Computed values

RPBE on rescaled PBEsol geometries run on Cu [Fm-3m], step along [1-10] on the (110) surface, unreconstructed, one layer high, from the vicinal (3 3 -1) surface with terraces 5.3 Å wide (remark: such dipoles came out smaller than the few measured ones) finished: step dipole moment per repeat unit (positive when it reduces the work function) = -0.030 D
RPBE on rescaled rev-vdW-DF2 geometries run on C in place of one Ti atom 4.5 Å below the Si-terminated C49-TiSi2(021) surface, axes a < c < b, C relaxes off the site (remark: the same calculation in rev-vdW-DF2 missed its lab check on pure metals; the real surface would probably be partly covered by its own adatoms) finished: substitutional defect formation energy (μ_C from gaseous CH₄ minus 2 H₂, μ_Ti from bulk solid Ti) = 5.79 eV
hybrid DFT (HSE06) run on 4H-SiC [P63mc], Ta on C's site, 4H polytype, quasi-cubic (k) C site, charge +1, Ta relaxed off the site (remark: from a small supercell, whose images affect the defect strongly) finished: d(Ta–Si) for the 3 closest Si neighboring Ta or its starting site = 2.28 Å, Ta–Si stretching force constant for the 3 nearest Si atoms among the neighbors of Ta and of its initial site = 20.6 eV/Å², minimum tantalum–carbon separation within the combined coordination environment of Ta and its starting site = 2.36 Å, radial force constant for the shortest Ta–C contact (counting C atoms neighbouring Ta or its unrelaxed site) = 6.3 eV/Å², d(Ta–C) for the 2nd–3rd closest C neighboring Ta or its starting site = 2.37 Å, spring constant for stretching between tantalum and each of the 2nd through 3rd closest carbon atoms adjacent to it or to its initial position = 5.2 eV/Å²
scalar-relativistic Hartree-Fock run on isolated system of one neutral boron atom and one neutral osmium atom, lowest potential curve found, separated-atom asymptote set to zero (remark: not checked against measurements) finished: interatomic potential energy U(r) at r = 0.2 Å = 6053.3 eV, interatomic potential energy U(r) at r = 0.25 Å = 3694.5 eV, interatomic potential energy U(r) at r = 0.3 Å = 2417.7 eV, interatomic potential energy U(r) at r = 0.35 Å = 1641.3 eV, interatomic potential energy U(r) at r = 0.4 Å = 1141.0 eV, interatomic potential energy U(r) at r = 0.45 Å = 812.4 eV
r2SCAN+rVV10 run on wurtzite AlN with Y on 33.3% of the cation sites, (0001) film at 0% biaxial strain, one quasi-random Al32Y16N48 cell finished: effective coordination number of Al = 3.9, mean bond length of aluminum atoms = 1.922 Å, effective coordination number of Y = 4.1, mean bond length of yttrium atoms = 2.228 Å, effective coordination number of N = 3.4, mean bond length of nitrogen atoms = 1.967 Å
rev-vdW-DF2 run on cyclo[C(CH2CH3)(SiI2)CHCHCHCH] adsorbed on Si-terminated CoSi2(111) (remark: some starts fell apart, so it may be short-lived) finished: adsorbate C–Si bond length = 1.96 Å, d_max(Si-I) within the adsorbate = 2.69 Å
ωB97M-V//ωB97X-D3(BJ) run on gaseous RuCp⁻, quintet, anion of: (cyclopentadienyl)ruthenium (remark: a ground state's spin is unsure) finished: triplet–quintet electronic energy gap, E(triplet) − E(quintet) = 0.14 eV
RPBE-D3//r2SCAN+rVV10 run on AlMe2Cl adsorbed on a free monolayer of MoS2, molecular adsorbate, areal density 0.72 nm⁻² (remark: not checked against measurements; counts from the monomer, though the vapour can be largely dimers) finished: E_ads (negative for stable adsorption) = -0.62 eV